DFT results

When La₄GeTe₃ [Cmmm] is calculated with HSE06, the calculated band gap in the presence of spin-orbit coupling is 0.00 eV.
We ran HSE06 on CuSbSe [Pmn21] and found that its calculated band gap in the presence of spin-orbit coupling is 0.00 eV.
When Mg₄Sb₂N [I4/mmm] is calculated with r2SCAN, the calculated band gap in the presence of spin-orbit coupling is 0.00 eV.
We ran r2SCAN on HfTiW₁₄ [Cmmm] and found that its calculated band gap in the presence of spin-orbit coupling is 0.00 eV.
We ran r2SCAN on WRh₇ [Fm3̄m] and found that its calculated band gap in the presence of spin-orbit coupling is 0.00 eV.
We ran r2SCAN on Y4Rh2Ir [R-3m] and found that its calculated band gap in the presence of spin-orbit coupling is 0.00 eV.
When Pd₄CuTe [Cmcm] is calculated with r2SCAN, the calculated band gap in the presence of spin-orbit coupling is 0.00 eV.
When La₇Sb [Fm3̄m] is calculated with r2SCAN, the calculated band gap in the presence of spin-orbit coupling is 0.00 eV.